Computed values

When a substitutional cadmium impurity at the calcium site in tetragonal Ca1 Ge2 Mn1 Ru1 in I-4m2 (1 in 5) is calculated with r²SCAN, the a-axis lattice constant is 4.046 angstrom, the lattice constant c is 10.83 angstrom, the mean distance between the dopant and its 16 nearest neighbours is 3.254 angstrom and the volumetric strain based on volume per atom is -0.983 %. We ran HSE06 on GaAlBAs3 in Imm2 (remark: doubtful: it includes the strain energy of another functional's geometry) and found that its heat of formation is -0.21 eV per atom. When Li substituting for Ti in L12 TiPd3 in Pm-3m (1 in 8) is calculated with HSE06 (remark: doubtful: the average over energy may be far from the value at the Fermi level itself, and can even change the other way), the density of states N(E) averaged over approximately E_F ± 0.4 eV is 0.169 states/eV per atom. We ran PBEsol on a substitutional zinc impurity at the gallium site (next to 1 P and 3 Sb) in trigonal Ga3 In1 P3 Sb1 in P3m1 (1 in 12) (remark: doubtful: the moment doesn't fit the electron count, so bands are partly filled on this k-mesh) and found that its total spin moment per cell is 0.587 Bohr magnetons and its maximum atom-resolved spin moment is 0.065 Bohr magnetons. We ran vdW-DF3-opt1 on a (100)-oriented tetragonal Os2 Si2 Y1 surface in I4/mmm (4.1 Å film) (remark: doubtful: it includes the strain energy of another functional's geometry) and found that its surface energy γ is 2.53 J/m2. We ran optB88-vdW on a (10-11)-oriented rhombohedral Al2 La2 Se1 surface in R-3m (14.9 Å film) and found that its density of states N(E) averaged over approximately E_F ± 0.2 eV is 0.548 states/eV per atom. We ran PBEsol on a slab cut parallel to the (110) plane of Ca2 In3 Pd2 (about 8 Å thick (on the ordered crystal's own axes), with Sr for the outermost Ca) and found that its density of states N(E) averaged over approximately E_F ± 0.2 eV is 0.507 states/eV per atom. When a (10-10)-oriented hexagonal Al3 Ni1 Sc3 Si2 surface in P-62m (22.7 Å film) is calculated with HISS, the calculated electronic band gap is 0.00 eV.